monoclinic Mn2FePtNiPd7 (Cm, no. 8) by HSE06 => calculated Eg 0.00 eV
AmOCl (P4/nmm), (100) surface, 5.9 Å film by HSE06 (remark: doubtful) => electron affinity (EA) 3.07 eV
tetragonal Sr2RuCoSi2 (P-4m2, no. 115) by WC => DOS within ~0.4 eV of EF 0.585 states/eV per atom
trigonal AuCuSn2 (P-3m1, no. 164), neutral tin vacancy (next to 6 Au), periodic cell with 36 atoms by HSE06 => DOS within ~0.4 eV of EF 0.315 states/eV per atom
monoclinic NbAl8 (C2/m, no. 12), near configuration by PBEsol (remark: doubtful: the cell, or its vacuum, may be too small for this result) => energy of the pair relative to the two isolated defects 0.282 eV
trigonal Mg3RhPt2 (P-3m1, no. 164), zinc substitutional on magnesium (next to 4 Pt and 4 Rh), sublattice concentration 1/24 by PBEsol => substitutional energy 0.28 eV
SnGeSi4 (P-3m1), Ga substituting for Sn, 1 in 6 by r²SCAN => substitutional energy -0.57 eV
orthorhombic Nd2Ni2Al (Immm, no. 71) by PBEsol => DOS within ~0.2 eV of EF 2.806 states/eV per atom, spin polarization near EF 72.51 %, largest local magnetic moment (spin contribution) 3.228 μ_B
Pt2GaSi (P21/m), (001) surface, 6.2 Å film by LDA (remark: doubtful: it includes the strain energy of another functional's geometry) => surface formation energy 1.48 J/m2
rhombohedral ZrTeHI (R3m, no. 160), ultrathin sheet, 2 ML by LDA => calculated Eg 0.46 eV
tetragonal CrPd4(001) surface (I4/m, no. 87), thickness t = 7.7 Å by MS1 (remark: not the ground state; doubtful: it includes the strain energy of another functional's geometry) => surface formation energy 1.74 J/m2
alpha′-Ag3In, niobium substitutional on silver, sublattice concentration 1/24 by PBEsol+DMFT => largest screened d-shell local moment in the paramagnetic phase 0.297 μ_B, largest instantaneous d-shell moment m_inst 1.879 μ_B
monoclinic In4Al4S7I (Cm, no. 8), dopants far apart by r²SCAN => DOS within ~0.4 eV of EF 0.052 states/eV per atom
orthorhombic Fr4AuBr3 (Cmmm, no. 65) by MS-PBEl => calculated largest spacing between adjacent energy levels near the Fermi level 3.580 eV, calculated energy separation between the highest filled and lowest empty states 3.580 eV
tetragonal CrPt2Au (P4/mmm, no. 123), copper substitutional on platinum, sublattice concentration 1/16 by PET-OMat-S (machine-learned potential) => substitutional energy 0.29 eV
orthorhombic IrRhAu4Zn10 (Cmmm, no. 65) by r²SCAN (remark: doubtful: it includes the strain energy of another functional's geometry) => E_form -0.24 eV per atom
γ-Ti3O5, beryllium substitutional on oxygen (site 1 of 3), sublattice concentration 1/20 by r²SCAN => DOS within ~0.4 eV of EF 0.519 states/eV per atom
Co3AuSn2 (P-3m1), (10-10) surface, 11.2 Å film by HSE06 => net magnetization 0.89 μB/atom
monoclinic MgCd2Zn3Te6 (Pm, no. 6), mercury substitutional on zinc (site 3 of 3), sublattice concentration 1/12 by SG4 => substitutional energy 0.39 eV
orthorhombic Co2Pt7 (Fmmm, no. 69) by r²SCAN => a 3.856 Å, b-axis lattice constant 11.63 Å, c-axis length 11.66 Å
tetragonal LaTaO4(001) surface (I4_1/a, no. 88), thickness t = 11.5 Å by HSEsol => electron affinity (EA) 2.08 eV
In5AlN5As (P1), Cd substituting for In (site 3 of 5), 1 in 10 by LDA => DOS within ~0.4 eV of EF 0.067 states/eV per atom
Cs2SnHgBr6 (Fm-3m), neutral Sn interstitial, 40-atom cell by MS1 (remark: doubtful: the moment doesn't fit the electron count, so bands are partly filled on this k-mesh) => total spin moment ms of the cell 1 μ_B, largest local magnetic moment (spin contribution) 0.431 μ_B
orthorhombic CaPd2Sn (Pmmn, no. 59) by r²SCAN => DOS within ~0.4 eV of EF 0.400 states/eV per atom